Computed values

| formula | system | theory | remark | result |
|---|---|---|---|---|
| SiGe (F-43m) with V replacing 1.56% of the Si atoms (3.7×10²⁰ cm⁻³) | atomically ordered alloy, neutral dopants on a regular lattice, r2SCAN cell of the dopant-free crystal, SOC off | LAK on r2SCAN geometries | not checked against measurements | energy shift of the top of the valence band on doping, with the cores of the host atoms lined up -0.012 eV; retained spectral weight at the valence band maximum (VBM) 92 %; VBM weight on V 6.8 %; minority-spin VBM minus majority-spin VBM 0.074 eV; energy shift of the bottom of the conduction band on doping, with the cores of the host atoms lined up 0.023 eV; conduction-band-edge spectral weight after doping 90 % |
| AlSb:S (F-43m, [S] = 1.1×10²¹ cm⁻³, 6.25% of the Sb sublattice) | periodic doping, neutral charge state, lattice vectors held at pristine r2SCAN+rVV10 values, SOC off | DFT (r2SCAN) | not checked against measurements; its carriers are neither clearly free nor bound | energy shift of the top of the valence band on doping, with the cores of the host atoms lined up -0.098 eV; retained spectral weight at the valence band maximum (VBM) 90 %; VBM weight on S 1.2 % |
| BAs:Be (F-43m, [Be] = 1.1×10²¹ cm⁻³, 3.12% of the B sublattice) | neutral dopants arranged periodically, fixed undoped r2SCAN cell, without spin-orbit interaction | HSE06 on r2SCAN geometries | not checked against measurements | energy shift of the top of the valence band on doping, with the cores of the host atoms lined up 0.165 eV; retained spectral weight at the valence band maximum (VBM) 96 %; VBM weight on Be 2.3 %; energy shift of the bottom of the conduction band on doping, with the cores of the host atoms lined up 0.077 eV; conduction-band-edge spectral weight after doping 98 %; Be contribution to the conduction band minimum 0.8 % |
| SiGe (F-43m) with N replacing 0.926% of the Ge atoms (2.2×10²⁰ cm⁻³) | ordered alloy, periodic neutral dopants on 3m-symmetry sites, pristine r2SCAN cell, no SOC | TASK on r2SCAN geometries | not checked against measurements | energy shift of the top of the valence band on doping, with the cores of the host atoms lined up -0.014 eV; retained spectral weight at the valence band maximum (VBM) 95 %; VBM weight on N 0.5 %; minority-spin VBM minus majority-spin VBM -0.013 eV |
| Mg-doped GaAlAs₂ (P-4m2, 1.4×10²¹ cm⁻³, 12.5% of Ga sites substituted) | atomically ordered alloy, neutral dopants on a regular lattice, r2SCAN cell of the dopant-free crystal, SOC off | HSE06 on r2SCAN geometries | not checked against measurements | energy shift of the top of the valence band on doping, with the cores of the host atoms lined up 0.088 eV; retained spectral weight at the valence band maximum (VBM) 97 %; VBM weight on Mg 0.8 %; energy shift of the bottom of the conduction band on doping, with the cores of the host atoms lined up 0.210 eV; conduction-band-edge spectral weight after doping 87 %; Mg contribution to the conduction band minimum 0.9 % |
| Ga-substituted Si₃Ge (P-4m2, 1.56% of Ge atoms replaced, dopant density 1.9×10²⁰ cm⁻³) | atomically ordered alloy, neutral dopants on a regular lattice, r2SCAN cell of the dopant-free crystal, SOC off | DFT (r2SCAN) | not checked against measurements | energy shift of the top of the valence band on doping, with the cores of the host atoms lined up 0.044 eV; retained spectral weight at the valence band maximum (VBM) 94 %; VBM weight on Ga 2.1 %; energy shift of the bottom of the conduction band on doping, with the cores of the host atoms lined up 0.018 eV; conduction-band-edge spectral weight after doping 99 %; Ga contribution to the conduction band minimum 0.4 % |
| AlP (F-43m) with Mg on 1.56% of the Al sites (3.8×10²⁰ cm⁻³) | periodic array of neutral dopants, at the undoped r2SCAN lattice, no spin-orbit coupling | TASK on r2SCAN geometries | not checked against measurements | energy shift of the top of the valence band on doping, with the cores of the host atoms lined up 0.069 eV; retained spectral weight at the valence band maximum (VBM) 84 %; VBM weight on Mg 0.8 %; energy shift of the bottom of the conduction band on doping, with the cores of the host atoms lined up 0.026 eV; conduction-band-edge spectral weight after doping 99 %; Mg contribution to the conduction band minimum 0.2 % |
| cubic SrTiO₃ (Pm-3m) with a 6.25% Ta fraction on the Ti sublattice (1.0×10²¹ cm⁻³) | neutral dopants arranged periodically, fixed undoped r2SCAN cell, without spin-orbit interaction | DFT (r2SCAN) | not checked against measurements; forms that distort the whole host were lower | energy shift of the top of the valence band on doping, with the cores of the host atoms lined up -0.074 eV; retained spectral weight at the valence band maximum (VBM) 99 %; VBM weight on Ta 0.0 %; energy shift of the bottom of the conduction band on doping, with the cores of the host atoms lined up 0.053 eV; conduction-band-edge spectral weight after doping 99 %; Ta contribution to the conduction band minimum 3.2 % |
| Mo-substituted ZnO (P63mc, Zn-site dopant fraction 6.25%, dopant concentration 2.6×10²¹ cm⁻³) | periodic array of neutral dopants, undoped r2SCAN lattice, site symmetry m, no SOC | LAK on r2SCAN geometries | not checked against measurements; another form is close in energy, and other methods may prefer it | energy shift of the top of the valence band on doping, with the cores of the host atoms lined up -0.036 eV; retained spectral weight at the valence band maximum (VBM) 67 %; VBM weight on Mo 0.4 %; minority-spin VBM minus majority-spin VBM 0.013 eV; energy shift of the bottom of the conduction band on doping, with the cores of the host atoms lined up -0.052 eV; conduction-band-edge spectral weight after doping 75 % |
| BAs:Se (F-43m, [Se] = 2.3×10²¹ cm⁻³, 6.25% of the As sublattice) | neutral dopants arranged periodically, fixed undoped r2SCAN cell, without spin-orbit interaction | DFT (r2SCAN) | not checked against measurements | energy shift of the top of the valence band on doping, with the cores of the host atoms lined up -0.145 eV; retained spectral weight at the valence band maximum (VBM) 98 %; VBM weight on Se 2.8 %; energy shift of the bottom of the conduction band on doping, with the cores of the host atoms lined up -0.162 eV; conduction-band-edge spectral weight after doping 97 %; Se contribution to the conduction band minimum 7.1 % |
| InGaZnO4 (R3m) with Pb on 11.1% of the Zn sites (1.4×10²¹ cm⁻³) | crystal with Ga and Zn in separate layers, periodic array of neutral dopants, at the undoped r2SCAN lattice, no spin-orbit coupling | DFT (r2SCAN) | not checked against measurements | energy shift of the top of the valence band on doping, with the cores of the host atoms lined up -0.087 eV; retained spectral weight at the valence band maximum (VBM) 88 %; VBM weight on Pb 0.3 % |
| InSb (F-43m) with Sn replacing 6.25% of the In atoms (9.0×10²⁰ cm⁻³) | periodic doping, neutral charge state, lattice vectors held at pristine r2SCAN+rVV10 values, SOC off | HSE06 on r2SCAN geometries | not checked against measurements | energy shift of the top of the valence band on doping, with the cores of the host atoms lined up -0.067 eV; retained spectral weight at the valence band maximum (VBM) 99 %; VBM weight on Sn 1.0 %; energy shift of the bottom of the conduction band on doping, with the cores of the host atoms lined up -0.207 eV; conduction-band-edge spectral weight after doping 95 %; Sn contribution to the conduction band minimum 4.7 % |
| 2H-MoTe2 (P63/mmc) with W on 4.17% of the Mo sites (5.4×10²⁰ cm⁻³) | bulk layered crystal, periodic array of neutral dopants, at the undoped r2SCAN+rVV10 lattice, no spin-orbit coupling | TASK on r2SCAN+rVV10 geometries | not checked against measurements | energy shift of the top of the valence band on doping, with the cores of the host atoms lined up -0.001 eV; retained spectral weight at the valence band maximum (VBM) 100 %; VBM weight on W 2.3 %; energy shift of the bottom of the conduction band on doping, with the cores of the host atoms lined up 0.003 eV; conduction-band-edge spectral weight after doping 98 %; W contribution to the conduction band minimum 1.6 % |
| Se-site-doped 2H-MoSe₂ (P63/mmc) with an atomic ratio Ge/(Se + Ge) of 2.08% (6.7×10²⁰ cm⁻³) | ordered uncharged dopants in a bulk layered crystal, r2SCAN+rVV10-optimized lattice of the undoped material, spin-orbit effects ignored | TASK on r2SCAN+rVV10 geometries | not checked against measurements | energy shift of the top of the valence band on doping, with the cores of the host atoms lined up -0.077 eV; retained spectral weight at the valence band maximum (VBM) 82 %; VBM weight on Ge 2.9 %; energy shift of the bottom of the conduction band on doping, with the cores of the host atoms lined up 0.012 eV; conduction-band-edge spectral weight after doping 96 %; Ge contribution to the conduction band minimum 0.1 % |
| beta-Ga₂O₃ (C2/m) containing 3.2×10²¹ tantalum atoms per cubic centimeter in place of 8.33% of its gallium atoms | neutral dopant in a periodic supercell, site coordinated by 6 O, undoped r2SCAN lattice parameters, C_s site symmetry, without SOC | LAK on r2SCAN geometries | not checked against measurements; dopant states pin the Fermi level, so the carrier count is an estimate | energy shift of the top of the valence band on doping, with the cores of the host atoms lined up -0.150 eV; retained spectral weight at the valence band maximum (VBM) 93 %; VBM weight on Ta 0.2 %; minority-spin VBM minus majority-spin VBM 0.007 eV; energy shift of the bottom of the conduction band on doping, with the cores of the host atoms lined up 0.043 eV; conduction-band-edge spectral weight after doping 69 % |
| SiGe (F-43m) with Se on 1.56% of the Ge sites (3.7×10²⁰ cm⁻³) | ordered alloy, periodic array of neutral dopants, at the undoped r2SCAN lattice, no spin-orbit coupling | TASK on r2SCAN geometries | not checked against measurements; its carriers are neither clearly free nor bound | energy shift of the top of the valence band on doping, with the cores of the host atoms lined up -0.048 eV; retained spectral weight at the valence band maximum (VBM) 98 %; VBM weight on Se 0.8 % |